DFT results

Calculations on the band of the umbrella of CH3 bonded to Si (3 modes per cell) at the reacting site before the step O-SiMe3* + SiH2(NEt2)2 → O-SiH2(NEt2)* + SiMe3(NEt2) (earlier: SiMe3(NMe2) binds at O-H and loses NMe2 as HNMe2) on low-cristobalite SiO2(101) (single-silanol coverage: 4.9 nm⁻²) (1.6 nm² surface cell) with r2SCAN+rVV10 (remark: such values missed their lab check in r2SCAN+rVV10) yield a harmonic wave number of the lowest-energy mode in the band of 1268 cm-1 and a highest harmonic frequency in the band of 1279 cm-1.